Computed values

DFT (PBEsol) run on orthorhombic Ni₇Nd₂P₄ (space group Pmn2₁, no. 31) finished: temperature coefficient of resistivity at 300 K = 0.38 % per K, electrical resistivity at 77 K = 12 μΩ·cm, 8 nm wire resistivity at 300 K along the best of three axes = 92 μΩ·cm, current-weighted average electron MFP ⟨ℓ⟩ at 300 K = 3.1 nm, transport relaxation time τtr (Drude model, 300 K) = 13 fs, electronic thermal conductivity from the Wiedemann–Franz law at 300 K = 7.9 W/m-K
DFT (r2SCAN) run on Y4PtGa12 (space group Im-3m) finished: temperature coefficient of resistivity at 300 K = 0.36 % per K, electrical resistivity at 77 K = 4.8 μΩ·cm, 8 nm wire resistivity at 300 K along the best of three axes = 60 μΩ·cm, current-weighted average electron MFP ⟨ℓ⟩ at 300 K = 11 nm, transport relaxation time τtr (Drude model, 300 K) = 14 fs, electronic thermal conductivity from the Wiedemann–Franz law at 300 K = 26 W/m-K
DFT (r2SCAN) run on Sc5As4S (space group Immm) finished: temperature coefficient of resistivity at 300 K = 0.39 % per K, electrical resistivity at 77 K = 1.7 μΩ·cm, 8 nm wire resistivity at 300 K along the best of three axes = 36 μΩ·cm, current-weighted average electron MFP ⟨ℓ⟩ at 300 K = 15 nm, transport relaxation time τtr (Drude model, 300 K) = 22 fs, electronic thermal conductivity from the Wiedemann–Franz law at 300 K = 41 W/m-K
DFT (r2SCAN) run on cubic InCu₂Dy (space group Fm3̄m, no. 225) finished: temperature coefficient of resistivity at 300 K = 0.35 % per K, electrical resistivity at 77 K = 3.3 μΩ·cm, 8 nm wire resistivity at 300 K along the best of three axes = 30 μΩ·cm, current-weighted average electron MFP ⟨ℓ⟩ at 300 K = 9.4 nm, transport relaxation time τtr (Drude model, 300 K) = 12 fs, electronic thermal conductivity from the Wiedemann–Franz law at 300 K = 44 W/m-K
PBEsol+SOC run on tetragonal AuNiHf (space group I4mm, no. 107) finished: temperature coefficient of resistivity at 300 K = 0.35 % per K, electrical resistivity at 77 K = 2.6 μΩ·cm, 8 nm wire resistivity at 300 K along the best of three axes = 25 μΩ·cm, current-weighted average electron MFP ⟨ℓ⟩ at 300 K = 11 nm, transport relaxation time τtr (Drude model, 300 K) = 18 fs, electronic thermal conductivity from the Wiedemann–Franz law at 300 K = 51 W/m-K
DFT (r2SCAN) run on tetragonal VSiAs (space group P4/nmm, no. 129) finished: temperature coefficient of resistivity at 300 K = 0.40 % per K, electrical resistivity at 77 K = 2.9 μΩ·cm, 8 nm wire resistivity at 300 K along the best of three axes = 76 μΩ·cm, current-weighted average electron MFP ⟨ℓ⟩ at 300 K = 19 nm, transport relaxation time τtr (Drude model, 300 K) = 46 fs, electronic thermal conductivity from the Wiedemann–Franz law at 300 K = 26 W/m-K
PBEsol+SOC run on orthorhombic Sn₂Al₂Ba₃ (space group Immm, no. 71) finished: temperature coefficient of resistivity at 300 K = 0.35 % per K, electrical resistivity at 77 K = 18 μΩ·cm, current-weighted average electron MFP ⟨ℓ⟩ at 300 K = 5.3 nm, transport relaxation time τtr (Drude model, 300 K) = 13 fs, electronic thermal conductivity from the Wiedemann–Franz law at 300 K = 8.2 W/m-K, ωp = 2.1 eV
DFT (r2SCAN) run on C14 Laves phase Cd₂Ca finished: temperature coefficient of resistivity at 300 K = 0.35 % per K, electrical resistivity at 77 K = 3.9 μΩ·cm, 8 nm wire resistivity at 300 K along the best of three axes = 34 μΩ·cm, current-weighted average electron MFP ⟨ℓ⟩ at 300 K = 10 nm, transport relaxation time τtr (Drude model, 300 K) = 14 fs, electronic thermal conductivity from the Wiedemann–Franz law at 300 K = 38 W/m-K
DFT (r2SCAN) run on tetragonal Pt₅ScSi (space group P4/mmm, no. 123) finished: temperature coefficient of resistivity at 300 K = 0.36 % per K, electrical resistivity at 77 K = 1.7 μΩ·cm, 8 nm wire resistivity at 300 K along the best of three axes = 23 μΩ·cm, current-weighted average electron MFP ⟨ℓ⟩ at 300 K = 23 nm, transport relaxation time τtr (Drude model, 300 K) = 25 fs, electronic thermal conductivity from the Wiedemann–Franz law at 300 K = 76 W/m-K
DFT (r2SCAN) run on L12 Ni₃Ge finished: temperature coefficient of resistivity at 300 K = 0.37 % per K, electrical resistivity at 77 K = 5.5 μΩ·cm, 8 nm wire resistivity at 300 K along the best of three axes = 67 μΩ·cm, current-weighted average electron MFP ⟨ℓ⟩ at 300 K = 10 nm, transport relaxation time τtr (Drude model, 300 K) = 36 fs, electronic thermal conductivity from the Wiedemann–Franz law at 300 K = 19 W/m-K
DFT (r2SCAN) run on Sc3AlN (space group Pm-3m) finished: temperature coefficient of resistivity at 300 K = 0.42 % per K, electrical resistivity at 77 K = 1.7 μΩ·cm, 8 nm wire resistivity at 300 K along the best of three axes = 55 μΩ·cm, current-weighted average electron MFP ⟨ℓ⟩ at 300 K = 8.8 nm, transport relaxation time τtr (Drude model, 300 K) = 23 fs, electronic thermal conductivity from the Wiedemann–Franz law at 300 K = 33 W/m-K
DFT (r2SCAN) run on hexagonal PdMgLa (space group P6̄2m, no. 189) finished: temperature coefficient of resistivity at 300 K = 0.35 % per K, electrical resistivity at 77 K = 13 μΩ·cm, 8 nm wire resistivity at 300 K along the best of three axes = 57 μΩ·cm, current-weighted average electron MFP ⟨ℓ⟩ at 300 K = 3.5 nm, transport relaxation time τtr (Drude model, 300 K) = 8.0 fs, electronic thermal conductivity from the Wiedemann–Franz law at 300 K = 11 W/m-K
PBEsol+SOC run on cubic IrSr₂ (space group Fm3̄m, no. 225) finished: temperature coefficient of resistivity at 300 K = 0.34 % per K, electrical resistivity at 77 K = 8.4 μΩ·cm, 8 nm wire resistivity at 300 K along the best of three axes = 49 μΩ·cm, current-weighted average electron MFP ⟨ℓ⟩ at 300 K = 4.8 nm, transport relaxation time τtr (Drude model, 300 K) = 11 fs, electronic thermal conductivity from the Wiedemann–Franz law at 300 K = 19 W/m-K
DFT (r2SCAN) run on LaPdIn2 (space group Cmcm) finished: temperature coefficient of resistivity at 300 K = 0.34 % per K, electrical resistivity at 77 K = 17 μΩ·cm, 8 nm wire resistivity at 300 K along the best of three axes = 87 μΩ·cm, current-weighted average electron MFP ⟨ℓ⟩ at 300 K = 2.7 nm, transport relaxation time τtr (Drude model, 300 K) = 5.8 fs, electronic thermal conductivity from the Wiedemann–Franz law at 300 K = 9.4 W/m-K
DFT (r2SCAN) run on tetragonal Pd₂Zr (space group I4/mmm, no. 139) finished: temperature coefficient of resistivity at 300 K = 0.35 % per K, electrical resistivity at 77 K = 3.0 μΩ·cm, 8 nm wire resistivity at 300 K along the best of three axes = 27 μΩ·cm, current-weighted average electron MFP ⟨ℓ⟩ at 300 K = 9.7 nm, transport relaxation time τtr (Drude model, 300 K) = 15 fs, electronic thermal conductivity from the Wiedemann–Franz law at 300 K = 46 W/m-K
DFT (r2SCAN) run on orthorhombic Ni₄Sc₃Si₄ (space group Immm, no. 71) finished: temperature coefficient of resistivity at 300 K = 0.40 % per K, electrical resistivity at 77 K = 3.6 μΩ·cm, 8 nm wire resistivity at 300 K along the best of three axes = 41 μΩ·cm, current-weighted average electron MFP ⟨ℓ⟩ at 300 K = 7.1 nm, transport relaxation time τtr (Drude model, 300 K) = 18 fs, electronic thermal conductivity from the Wiedemann–Franz law at 300 K = 21 W/m-K